Crystal & Symmetry & Functional & Remark & Energy of mixing from CuBiSF2 and CuSbSF2 in the Cmcm structure [meV/atom] \\
\hline
Cu2BiSbS2F4 & Amm2 & PET-MAD-S 1.6 (machine-learned potential) & doubtful: the cell and its end members may not have kept one structure & 6.103 \\